Simulation summary

Q: What does r²SCAN+rVV10 give for ordered KBr₀.₂Cl₀.₈ [C2/m, no. 12]?
A: The bulk over shear modulus is 1.91, the longitudinal sound speed is 3.93 km/s, the transverse sound speed is 2.18 km/s, the mean sound speed is 2.43 km/s, the Debye temperature is 230 K and the minimum lattice thermal conductivity is 0.47 W/(m K).

Task: estimate the r²SCAN+rVV10 result for Rh2S2BrCl [Cm].
Answer: volume 20.4 Å³/atom